r2SCAN+D3(BJ)-ATM run on Al5C3N (space group P63mc), (10-10) plane strained biaxially by -3% finished: average electronic part of the relative permittivity = 6.412, zero-frequency electronic refractive index (directional average) = 2.532
revTPSS run on PbZrO4 (space group I-4m2) finished: calculated VBM–CBM gap = 1.81 eV
rev-vdW-DF2+U run on Ca2MnO3 (space group Immm) finished: magnetic moment per atom = 0.00 μB/atom
HSE run on Al7InN5AsP2 (space group Pm) finished: calculated E_g^dir = 0.342 eV
MS0 run on MoZr3S4Se2Te2 (space group P1) (remark: doubtful: it includes the strain energy of another functional's geometry) finished: enthalpy of mixing ΔH_mix from the Cm end members Mo2S2SeTe and Zr2S2SeTe = 56.43 meV atom⁻¹
r²SCAN run on Pb3CdSSeTe2 (space group Cm) (remark: without LO-TO splitting) finished: highest optical phonon frequency at Γ = 227 1/cm
optB88-vdW run on W2Se3Te (space group P3m1), (0001) plane strained biaxially by -1.5% finished: V/N = 22.3 A^3/atom
GGA-PBEsol run on Zn3CdGe2O8 (space group R-3m) (remark: doubtful) finished: ε_s = 13.5